{"formula": "KPbIF2", "sg": "I4mm", "case": "compare: structure", "xc": "LDA against the same structure", "LDA energy relative to the lower-energy structure reported for its trial [meV per atom]": 4}
{"formula": "ZrPd2Zn", "sg": "Fm-3m", "case": "compare: structure", "xc": "LDA against the same structure", "LDA energy relative to the lower-energy structure reported for its trial [meV per atom]": 52}
{"formula": "ThTe₂", "sg": "P-3m1, trigonal", "case": "compare: structure", "xc": "LDA against the same structure", "LDA energy relative to the lower-energy structure reported for its trial [meV per atom]": 155}
{"formula": "CsOH·2H₂O", "sg": "P4mm, tetragonal", "case": "compare: structure", "xc": "LDA against the same structure", "LDA energy relative to the lower-energy structure reported for its trial [meV per atom]": 22}
{"formula": "Ti₂ZnN MAX phase", "case": "compare: structure", "xc": "LDA against the same structure", "LDA energy relative to the lower-energy structure reported for its trial [meV per atom]": 52}
{"formula": "LuAuGe", "sg": "F-43m, cubic", "case": "compare: structure", "xc": "LDA against the same structure", "LDA energy relative to the lower-energy structure reported for its trial [meV per atom]": 68}